According to PBEsol, the (001) surface plane of FePt2 intermetallic (space group I4/mmm) (11.3 Å slab) has an electronic DOS in a window of about ±0.2 eV centered on the Fermi energy of 0.828 states/eV per atom, a degree of spin polarisation around EF of -27.84 %, a largest on-site spin moment of 2.993 μB, a MAE (positive for easy axis) of 2.475 meV atom⁻¹, an E_MCA/A of the film (> 0 for easy axis) of 32.14 mJ/m² and an orbital moment of the most magnetic element of 0.037 μB.